Computed values

At the MACE-MPA-0 (machine-learned potential) level, Cr1 Pd8 (space group I4/mmm, no. 139) shows a C44 of 85.31 GPa, a highest phonon frequency at q = 0 for the cell used in the calculation of 187.4 1/cm, a Poisson's ratio from the Hill-averaged bulk and shear moduli of 0.330, an aggregate compressional wave velocity VP of 4.483 km/s, a polycrystalline transverse sound velocity of 2.260 km/s and a θD from the mean sound velocity of 304.2 K.
At the EAM (force field) level, Mg1 Ni3 (space group P4̄m2, no. 115) shows a C44 of 49.25 GPa and a Poisson's ratio from the Hill-averaged bulk and shear moduli of 0.354.